DFT results

CoGeRh2 (space group I4/mmm) by GGA-PBEsol → V/N 12.8 A^3/atom